Simulation summary

## RbLi4AlO4 (C2221, #20)
r2SCAN meta-GGA results
ρ: 2.96 g/cm³
E$_{hull}$ (compound itself excluded from the hull): 55 meV per atom
cohesion energy: 4.45 eV atom⁻¹

## triclinic Ge$_{2}$Te$_{3}$ (P1)
r2SCAN+rVV10 results
ρ: 4.92 g/cm³
E$_{hull}$ (compound itself excluded from the hull): 19 meV per atom
cohesion energy: 3.16 eV atom⁻¹

## cubic MgMnAlH$_{6}$ (F-43m)
r2SCAN meta-GGA results
ρ: 3.12 g/cm³
cohesion energy: 2.66 eV atom⁻¹

## orthorhombic ReMn$_{2}$ (Cmcm)
GGA-PBE results
ρ: 13.42 g/cm³
cohesion energy: 5.14 eV atom⁻¹
total density of states (TDOS) at E$_{F}$: 1.28 per eV per atom